First-principles data

CsKNa2Se2 (space group P4mm) by r2SCAN+rVV10 => energy above hull 24 meV/atom, cohesive energy 2.87 eV/atom, density 3.36 g/cm³
perovskite VMnO<sub>3</sub> by r2SCAN+U => electrons per atom (filled shells, Mn 3d) 5.2, band centre from the valence band top (filled shells, Mn 3d) -2.76 eV, electrons per atom (filled shells, V 3d) 3.0, band centre from the valence band top (filled shells, V 3d) -3.70 eV, electrons per atom (filled shells, O 2p) 5.0, band centre from the valence band top (filled shells, O 2p) -4.10 eV
NbS<sub>2</sub> (niobium disulfide) (space group R3m) by DFT-HSE06 => sizes of the largest moments within atomic spheres (Nb) 0.46 μB
Na<sub>2</sub>CmF<sub>6</sub> (space group P-3) by r2SCAN shifted to the HSE06 gap => calculated onset above band gap 0.22 eV, onset of direct absorption at 10 per μm 2.39 eV, direct absorption at 589 nm 0.00 per μm, efficiency of an ideal solar cell 0.5 μm thick by direct absorption 16.1 %